Simulation summary

AgAsBaS$_{3}$ (space group C2/m) was studied in r2SCAN+rVV10, where its V$_{zz}$(As) equals -19.4 ×10²¹ V/m², its asymmetry parameter of the electric field gradient at As equals 0.14, its size of the As NMR quadrupolar coupling C$_{Q}$ equals 146 MHz and its highest NQR transition frequency for As equals 73.3 MHz.
AlCa$_{2}$O$_{6}$Ta (space group C2/m) was studied in r²SCAN, where its V$_{zz}$(Ca) equals -2.17 ×10²¹ V/m², its asymmetry parameter of the electric field gradient at Ca equals 0.42, its size of the Ca NMR quadrupolar coupling C$_{Q}$ equals 2.14 MHz, its highest NQR transition frequency for Ca equals 0.450 MHz, its V$_{zz}$(Al) equals -0.21 ×10²¹ V/m² and its asymmetry parameter of the electric field gradient at Al equals 0.69.
Ba2CdCl6 (space group P21/c) was studied in r2SCAN+rVV10, where its V$_{zz}$(Ba) equals 4.07 ×10²¹ V/m², its asymmetry parameter of the electric field gradient at Ba equals 0.77, its size of the Ba NMR quadrupolar coupling C$_{Q}$ equals 23.2 MHz, its highest NQR transition frequency for Ba equals 12.7 MHz, its V$_{zz}$(Cd) equals 4.94 ×10²¹ V/m² and its asymmetry parameter of the electric field gradient at Cd equals 0.82.
Within r²SCAN, Mg$_{2}$Pd$_{4}$ScY (space group R$\bar{3}$m) is found to have a V$_{zz}$(Y) of -1.20 ×10²¹ V/m², an asymmetry parameter of the electric field gradient at Y of 0.00, a V$_{zz}$(Sc) of -0.63 ×10²¹ V/m², an asymmetry parameter of the electric field gradient at Sc of 0.00, a size of the Sc NMR quadrupolar coupling C$_{Q}$ of 3.37 MHz and a highest NQR transition frequency for Sc of 0.722 MHz.
Within r2SCAN+rVV10, Np2Cl8F (space group P-1) is found to have a V$_{zz}$(F) of 7.25 ×10²¹ V/m² and an asymmetry parameter of the electric field gradient at F of 0.16.
Within r²SCAN, β-divanadium nitride (space group P$\bar{3}$1m) is found to have a V$_{zz}$(V) of -2.69 ×10²¹ V/m², an asymmetry parameter of the electric field gradient at V of 0.43, a size of the V NMR quadrupolar coupling C$_{Q}$ of 3.39 MHz and a highest NQR transition frequency for V of 0.712 MHz.
Within r2SCAN+rVV10, C$_{14}$H$_{10}$FNOS (space group P$\bar{1}$) is found to have a V$_{zz}$(F) of 27.3 ×10²¹ V/m² and an asymmetry parameter of the electric field gradient at F of 0.16.
Within r2SCAN+U, Cs3Na2UCl9 (space group P-3m1) is found to have a V$_{zz}$(Na) of 0.29 ×10²¹ V/m², an asymmetry parameter of the electric field gradient at Na of 0.00, a size of the Na NMR quadrupolar coupling C$_{Q}$ of 0.721 MHz and a highest NQR transition frequency for Na of 0.360 MHz.
CsHgS$_{2}$Tl (space group P2/c) was studied in r2SCAN+rVV10, where its V$_{zz}$(Cs) equals 4.51 ×10²¹ V/m², its asymmetry parameter of the electric field gradient at Cs equals 0.70, its size of the Cs NMR quadrupolar coupling C$_{Q}$ equals 0.374 MHz, its highest NQR transition frequency for Cs equals 0.076 MHz, its V$_{zz}$(Tl) equals 30.7 ×10²¹ V/m² and its asymmetry parameter of the electric field gradient at Tl equals 0.44.
CrMnSi$_{2}$Y (space group I$\bar{4}$m2) was studied in r²SCAN, where its V$_{zz}$(Y) equals -1.90 ×10²¹ V/m², its asymmetry parameter of the electric field gradient at Y equals 0.00, its V$_{zz}$(Cr) equals 1.95 ×10²¹ V/m², its asymmetry parameter of the electric field gradient at Cr equals 0.00, its size of the Cr NMR quadrupolar coupling C$_{Q}$ equals 7.07 MHz and its highest NQR transition frequency for Cr equals 3.53 MHz.
Within r2SCAN+rVV10, Li1 Rb2 Se4 Ta1 (space group Fddd) is found to have a V$_{zz}$(Se) of 1.32 ×10²¹ V/m² and an asymmetry parameter of the electric field gradient at Se of 0.65.
Within r²SCAN, Zn8Al (space group I4/mmm) is found to have a V$_{zz}$(Al) of -2.78 ×10²¹ V/m², an asymmetry parameter of the electric field gradient at Al of 0.00, a size of the Al NMR quadrupolar coupling C$_{Q}$ of 9.87 MHz and a highest NQR transition frequency for Al of 2.96 MHz.
Within r²SCAN, InRhSc (space group Pnma) is found to have a V$_{zz}$(Sc) of 3.56 ×10²¹ V/m², an asymmetry parameter of the electric field gradient at Sc of 0.03, a size of the Sc NMR quadrupolar coupling C$_{Q}$ of 18.9 MHz, a highest NQR transition frequency for Sc of 4.06 MHz, a V$_{zz}$(Rh) of -11.0 ×10²¹ V/m² and an asymmetry parameter of the electric field gradient at Rh of 0.53.
Ag$_{4}$Ca$_{2}$Ga$_{5}$ (space group Immm) was studied in r²SCAN, where its V$_{zz}$(Ca) equals 1.88 ×10²¹ V/m², its asymmetry parameter of the electric field gradient at Ca equals 0.23, its size of the Ca NMR quadrupolar coupling C$_{Q}$ equals 1.85 MHz, its highest NQR transition frequency for Ca equals 0.395 MHz, its V$_{zz}$(Ag) equals -5.96 ×10²¹ V/m² and its asymmetry parameter of the electric field gradient at Ag equals 0.19.
ordered Na$_{2.5}$Li$_{1.5}$TiS$_{4}$ (space group C2/c) was studied in r²SCAN, where its V$_{zz}$(Ti) equals -1.04 ×10²¹ V/m², its asymmetry parameter of the electric field gradient at Ti equals 0.68, its size of the Ti NMR quadrupolar coupling C$_{Q}$ equals 6.21 MHz and its highest NQR transition frequency for Ti equals 1.27 MHz.
Within r²SCAN, CoY$_{5}$Zn$_{4}$ (space group P4/mmm) is found to have a V$_{zz}$(Co) of 0.65 ×10²¹ V/m², an asymmetry parameter of the electric field gradient at Co of 0.00, a size of the Co NMR quadrupolar coupling C$_{Q}$ of 6.59 MHz and a highest NQR transition frequency for Co of 1.41 MHz.